First-principles data

According to r2SCAN+rVV10, a Co adatom on Pt(100) has a nearest-neighbour distance to Pt at the saddle point for the most facile hop of 2.35 Å, an elevation above the unadsorbed surface's outermost atom at the activated state of the easiest hop of 1.84 Å, a Bader charge at the saddle point of the lowest-barrier hop of 0.60 e and an abs(μ_spin) on the adatom (Hirshfeld, easiest-hop saddle) of 2.42 μ_B.